Crystal; System; Theory; Remark; Result
adlayer of EtCp on Al-terminated NiAl(100); 1.49 nm² surface supercell; rev-vdW-DF2; not checked against measurements; ΔEf per adsorbate at 4.7 nm^-2 vs. CH₄(g) and H₂(g), mean 6.12 eV
amorphous Al2O3 with 7.2 OH per nm²; "O atom (bonded to C and Ti, and to Al of the surface; O-C 1.44 Å, O-Ti 1.99 Å, O-surface Al 1.89 Å) of intact adsorbed Ti(OiPr)4, coverage 0.45 per nm²"; r2SCAN ΔSCF on r2SCAN+rVV10 geometries; "its lab check passed, but had no case like this; one small patch, and a learned potential made the glass; the surface is metastable, as it has a lower form; a bond of the surface opens"; "O 1s core-level binding energy (CLBE, from the surface's pre-adsorption vacuum level, aligned to one measured peak) 536.79 eV; ΔBE(O 1s) vs. the substrate peak 0.76 eV; O 1s initial-state shift vs. the substrate line 0.97 eV; screening component of the substrate-referenced oxygen 1s binding-energy shift -0.21 eV"
Zn-doped polar orthorhombic Hf₀.₅Zr₀.₅O₂ (Pca2₁) with Zn on 3.12% of cation sites and charge-compensating vacancies on 1.56% of O sites; ε = -2% (biaxial), (111) film, Zr₁₆Hf₁₅ZnO₆₃ SQS supercell, uniform P reversal, oxygen moving across the cation planes via a Pbcm structure; HSE06 on r2SCAN+rVV10 geometries; not checked against measurements; ferroelectric switching energy barrier 155.5 meV per formula unit
bilayer of GaSe-type Ga2SSe (Se-Ga-Ga-S from the bottom) on SnS2 in AbC AccA stacking; stacking listed bottom to top, anions in uppercase, layers strained to a common in-plane lattice constant; r2SCAN+rVV10; not checked against measurements; "interlayer distance between facing atomic planes 3.190 Å; ΔV (top vacuum − bottom vacuum) -144.5 mV; rigid-layer shear (C) mode frequency 16.5 1/cm; interlayer breathing frequency ωLB in the rigid-layer model 29.6 1/cm; net number of electrons transferred per unit area from the lower layer to the upper layer -2.53 ×10¹² cm⁻²"
amorphous In-Ga-Zn oxide (In:Ga:Zn = 1:3:6); "Zn atom (bonded to 4 O; 2.81 Å from the defect) at an O vacancy (charge +2; the missing O was bonded to 1 Ga and 3 Zn; nearest metals Zn at 1.7 Å, Ga at 2.3 Å, Ga at 2.6 Å, Zn at 2.8 Å and Zn at 2.8 Å)"; LAK on r2SCAN geometries; "such values missed their lab check; a learned potential made the glass; includes a lasting rearrangement of the glass; the sign means little, as η is near 1"; ⁶⁷Zn NMR quadrupolar coupling parameter C_Q 27.9 MHz
FeCl₂(10-14) facet; reaction Fe(CH3)* + Cl* + CH4(g) → Fe(CH3)2* + HCl(g) at a top Fe atom (originally bonded to 5 Cl), surface unit cell of 1.50 nm²; HSE06-D3(BJ)//r2SCAN+rVV10; "not checked against measurements; another spin state is close in energy; includes a rearrangement of the surface"; energy change on ligand uptake 4.11 eV
surface reaction Si₂H₆_ads → SiH₃SiH₂_ads + H_ads on Mo(321) with 7.2 × 10¹⁴ cm⁻² of preadsorbed Cl; 1.11 nm² surface supercell; optB88-vdW//rev-vdW-DF2; "the same calculation in rev-vdW-DF2 missed its lab check on clean surfaces' barriers; the layer rearranges into a higher form than its reference, and a lower one may exist; an adsorbate has partly split; an adsorbed state may be short-lived"; reverse activation energy relative to the separately adsorbed products 1.41 eV
elementary step CHC* + O* → C2* + OH* on Rh(100); -; harmonic transition-state theory on rev-vdW-DF2; this method missed its lab check on barriers; "log10 k_fwd (s⁻¹ per site, unit coverages) at 200 °C 0.7; log10 k_fwd (s⁻¹ per site, unit coverages) at 300 °C 2.8; log10 k_fwd (s⁻¹ per site, unit coverages) at 400 °C 4.2; base-10 logarithm of the per-site reverse rate constant in s⁻¹ at 300 °C and unit coverages 9.8"
hydroxylated β-Ga₂O₃(010) surface with 5.8 terminal and 5.8 bridging OH groups per nm²; "surface Ga atom (bonded to 4 O, and to N of the adsorbate; 1.9 Å below the adsorbate-free surface's top heavy atom) beside the adsorbed product of the step O-Sn(NMe2)3* + H2O → O-Sn(NMe2)2(OH)* + HNMe2 (earlier: Sn(NMe2)4 binds at O-H and loses NMe2 as HNMe2), θ = 0.73 nm⁻²"; HSE06 ΔSCF on r2SCAN+rVV10 geometries; "its lab check passed, but had no case like this; the product may have lower forms"; ΔBE(Ga 2p3/2) vs. the substrate peak 0.05 eV
wurtzite-type Zn₀.₆₇Mg₀.₃₃O(0001) capacitor with N-terminated VN(111) electrodes at zero bias; monodomain ordered-alloy ferroelectric (zigzag minority-cation chains) 8 cation layers thick, B1 VN constrained to its in-plane lattice, abrupt interfaces; LDA on r2SCAN+rVV10 geometries; "the same calculation in HSE06 missed its lab check; an electrode reconstructed; a band edge may be pinned at the Fermi level"; "φBn at the interface where P points from the electrode into the film 0.10 eV; electron SBH at the interface on the head side of the polarization vector 0.47 eV; hole injection barrier at the electrode from which the polarization points away 1.56 eV; φBp at the interface where P points from the film into the electrode 1.19 eV"
wet-etch step in which HF in water breaks the Ti-O bond of the TiO₂ cluster model Ti(OH)₃-OTi(OH)₃; 6 additional explicit water molecules, 1 M etchant, pathway in which the metal first binds the incoming group; ωB97M-V/SMD//B3LYP-D4; "this method missed its lab check; the metal has fewer neighbors than in many solids, so may react far more easily than its film; the metal may hold too few waters; ωB97M-V's barriers on metals are below measured ones; forms with a further bridge, which can be much lower, were left out"; "electronic part (gas phase) of the Gibbs activation barrier at 25 °C 113.8 kJ/mol; continuum solvation correction ΔΔG_solv to the free-energy barrier at 25 °C -84.9 kJ/mol; ZPE contribution to ΔG‡ at 25 °C 6.3 kJ/mol; thermal enthalpy component of the free energy barrier at 25 °C -2.7 kJ/mol; entropy term (-TΔS) of the free energy barrier at 25 °C 6.1 kJ/mol"
amorphous Ga-Zn oxide (Ga:Zn = 1:5); "O atom (bonded to 1 Ga and 3 Zn; 2.82 Å from the defect) at interstitial H (charge -1; as H on metal; nearest metals Zn at 1.6 Å, Zn at 1.7 Å, Zn at 2.5 Å, Zn at 3.0 Å and Ga at 3.0 Å)"; LAK on r2SCAN geometries; "such values missed their lab check; a learned potential made the glass; usually not the lowest form at this charge; includes a lasting rearrangement of the glass"; ¹⁷O NMR quadrupolar coupling parameter C_Q 2.65 MHz